crystal, system, functional, remark, result
amorphous InGaZnO4 of low density (5.24 g/cm³), "O atom (bonded to 2 In and 2 Zn at 1.98 to 2.36 Å), defect-free, quenched sample 3", LAK on r2SCAN geometries, "such values missed their lab check; a learned potential made the glass; the sign means little, as η is near 1", ¹⁷O QCC (C_Q) 2.33 MHz
m-hafnium dioxide, "barium replacing hafnium (Ba(Hf)), net magnetization 1 μB (q = -1), 0 μB (q = -2)", HSE06, one charge is never the lowest (negative U); such values missed their lab check, photoluminescence linewidth at 0 K for recombination of a conduction-band electron with the defect in charge state -1 0.56 eV